Simulation summary

| formula | space group | system | functional | remark | effective mass of electrons [m₀] |
|---|---|---|---|---|---|
| Cd1 Se3 Zn2 | P3m1 | +0.5% uniaxial strain along [11-20] | DFT-PBE | - | 0.08 |
| Ge11 Si1 | Cm | - | mBJ | doubtful | 0.12 |
| ordered Ba0.5Ca0.5TiO3 | P4mm | +2% uniaxial strain along [110], other dimensions held | DFT-PBE | doubtful | 0.74 |
| ordered Al0.5In0.5GaO3 | P-3m1 | - | vdW-DF | - | 0.22 |